Simulation summary

| Compound | Case | Functional | Remark | Result |
|---|---|---|---|---|
| reactant complex (RC) for the ligand-exchange reaction VCl4 + SiH3N(CH3)2 → V(N(CH3)2)Cl3 + SiH3Cl in the gas phase | spin doublet | PW6B95-D3(BJ)//ωB97X-D3(BJ) | not checked against measurements | enthalpy at 298 K with respect to the infinitely separated reactants -50.0 kJ mol⁻¹ |
| SiO2 on pseudomorphic Si0.5Ge0.5(001) with the in-plane lattice constant of Si | Si dangling bond (backed by two Si and one Ge, a centre of the Pb family) with added F near the interface, distance from interface 1 into the Si0.5Ge0.5: 0.9 Å | HISS | one site in one model; one charge is only metastable; a lower structure may be missing; the passivant doesn't stay bonded at the defect; the defect moves or rebonds away from this site; its rebonding leaves an atom further out short of a bond; its depth differs with its charge; the same calculation in HSE06 missed its lab check | 0/-2 trap level above the Si0.5Ge0.5 valence band edge 1.98 eV; -1/-2 trap level above the Si0.5Ge0.5 valence band edge 1.33 eV |
| SiH2Cl on nickel-terminated δ-Ni2Si(100) (axes b < a < c) with a pre-existing silicon coverage of 13.4 atoms per nm² | cell cross-section 1.05 nm^2 | rev-vdW-DF2 | this method missed its lab check on clean surfaces; the surface itself rearranges | formation energy relative to SiH4(g), HCl(g) and H2(g) -1.79 eV; change in adsorption energy relative to the clean surface (positive = weaker binding) 0.91 eV |
| Si-N bond-breaking reaction in wet etching of silicon nitride (modeled as a Si(NH2)(OH)2-NHSiH3 cluster) by aqueous HF2⁻ with NH4⁺ | 1 M pre-complexed etchant, +3 explicit H2O, associative route | LC-ωPBE-D3(BJ)/SMD//B3LYP-D4 | this method missed its lab check; probably overstates the barrier, as another protonated group would leave first; ωB97M-V's Si-N barriers are far below those from measured etch rates | Gibbs free energy barrier at 25 °C (largest rise from the reactants or any preceding minimum) 45.6 kJ mol⁻¹; base-10 logarithm of the per-bond Eyring rate in s⁻¹ at 25 °C and a pre-associated etchant concentration of 1 mol L⁻¹ 4.8 |
| reaction Co(EtCp)2* → Co(EtCp)* + (EtCp)* on Si-terminated CoSi2(111) precovered with 2.7 N(CH3)2 per nm² | cell cross-section 1.49 nm^2 | optB88-vdW//rev-vdW-DF2 | the same calculation in rev-vdW-DF2 missed its lab check on clean surfaces' barriers; the clean surface's value is doubtful | ETS(covered) − ETS(clean), both relative to the gas phase 0.68 eV |
| hydroxylated monoclinic HfO2(-111) slab carrying 2.3 bridging and 2.3 terminal OH groups per square nanometer | band of the O-H stretch of hydrogen-bonded OH bonded to two Hf (one mode per cell) at the reacting site before the step O-H* + GaEt3 → O-GaEt2* + C2H6, supercell cross-section 1.3 nm² | r2SCAN+rVV10 | not checked against measurements | infrared intensity I⊥ (per cell, field perpendicular to the surface plane) 38 km/mol |
| gaseous CoCp(thf)⁺ | quartet, cation of: (cyclopentadienyl)(tetrahydrofuran)cobalt | ωB97X-D3(BJ) | - | net atomic charge of cobalt in the Hirshfeld scheme 0.45 e; Hirshfeld partial charge on the cyclopentadienyl (Cp) ligand 0.15 e; Hirshfeld charge of the coordinated thf 0.39 e; spin population (Hirshfeld) of the cobalt atom 2.57; Hirshfeld spin on Cp 0.36; Hirshfeld spin population on the tetrahydrofuran ligand 0.07 |
| InGaZnO4 in a low-density amorphous state at 5.24 g/cm³ | O atom (bonded to 1 In, 1 Ga and 2 Zn; 3.43 Å from the defect) at interstitial H (charge -1; as a hydroxyl; nearest metals Zn at 2.5 Å, Zn at 2.6 Å, In at 2.8 Å, Ga at 2.9 Å and Zn at 3.1 Å) | HSE06 on r2SCAN geometries | such values missed their lab check; a learned potential made the glass; the structure isn't a minimum in HSE06; metals trap two of the electrons, and in HSE06 such forms are almost never as stable as charge +1 | nuclear quadrupole coupling constant C_Q of ¹⁷O 3.88 MHz |
| the reaction WO2Cl2* → WOCl2* + O* on Si-terminated tetragonal WSi2(112) precovered with 12.1 O per nm² | 1.24 nm² cell | RPBE//rev-vdW-DF2 | the barrier may be far too high, as the path may not begin at the reactant's lowest pose; the surface itself rearranges; the layer rearranges into a higher form than its reference, and a lower one may exist; may include a further rebuilding of the surface; only an estimate, as no saddle converged | saddle-point energy with respect to the gaseous reactant 1.29 eV; ETS(covered) − ETS(clean), both relative to the gas phase 1.57 eV |
| Al(CH3CH(CH2)CH3)(CH2CHCH2) adsorbed at the (100) face of NiAl with Al termination | - | r2SCAN+rVV10//rev-vdW-DF2 | the same calculation in rev-vdW-DF2 missed its lab check | E_form (ref. Al(s), CH4(g), H2(g)) 3.90 eV |
| clean Si(001)-2×1 | band of the Sn-H stretch of SnH bonded to three Si (one mode per cell) at the reacting site after the step GeH4(g) → GeH3* + H* (at the two atoms of one dimer (bare Si and bare Sn)), 2.4 nm² cell | PBEsol | the product may have lower forms | ν̃_harm 1821 cm^-1 |
| (001)-oriented polar orthorhombic Hf0.5Zr0.5O2 (space group Pca2_1) between short-circuited (110)-oriented molybdenum electrodes | 8 cation planes thick, ordered alloy, bcc Mo strained to fit the film, abrupt single-domain model, polarization counted from cubic fluorite, with Nb in place of all the outermost cations and 1/2 O added for each outermost cation at its top interface, polarized toward the top interface | RPBE on r2SCAN+rVV10 geometries | not checked against measurements | out-of-plane electric field in the film (negative when opposite to the polarization) 0.9 MV/cm |
| gas-phase reaction HfCl4 + HBr → HfBrCl3 + HCl | - | ωB97M-V//ωB97X-D3(BJ) | this method missed its lab check on transition metals' reaction enthalpies | heat of reaction ΔH at 298 K 2.5 kJ mol⁻¹; Gibbs free energy change for the reaction at 100 °C and 1 bar -0.6 kJ mol⁻¹; Gibbs free energy change for the reaction at 200 °C and 1 bar -1.2 kJ mol⁻¹; Gibbs free energy change for the reaction at 300 °C and 1 bar -1.8 kJ mol⁻¹; Gibbs free energy change for the reaction at 400 °C and 1 bar -2.4 kJ mol⁻¹ |
| aqueous-phase B–O bond scission by H2O, assisted by HF, in the B(OH)2–OSi(OH)3 cluster model of borosilicate glass | with 3 extra explicit water molecules and 1 M etchant, via an associative route | ωB97M-V/SMD//B3LYP-D4 | this method missed its lab check | ΔG(INT) vs. separated reactants (adduct, 25 °C) 37.2 kJ mol⁻¹ |
| pristine wurtzite ZnO(10-10) | C atom (in C6H14N; bonded to H, N and 2 C; one of 2 alike) of the adsorbed product of the step SiH3* → SiH2* + H* (earlier: SiH3(NiPr2) dissociates at its bond to NiPr2), surface coverage 0.75 nm⁻² | HSE06 ΔSCF on r2SCAN+rVV10 geometries | not checked against measurements; the product may have lower forms | core-level C 1s binding-energy shift (relative to C bonded to H, N and 2 C in gaseous SiH3(NiPr2)) -1.34 eV |
| rocksalt magnesia | V_Mg–Sc_Mg center, charge 0, spin 1/2, about Cs symmetry, nucleus: O with 6 Mg at 2.08 to 2.14 Å, 2.93 Å from the atom with the most spin | HSE06 | HSE06, which gave the structure, may spread the hole too far | ¹⁷O isotropic hyperfine coupling constant -2.41 MHz; anisotropic part b of the ¹⁷O hyperfine interaction (A∥ = a_iso + 2b) -5.46 MHz; e²qQ/h for ¹⁷O -0.77 MHz; EFG asymmetry parameter η 0.56; local spin population from Voronoi analysis 0.030 electrons; net s-electron spin within the atom's projector augmented-wave sphere 0.001 electrons |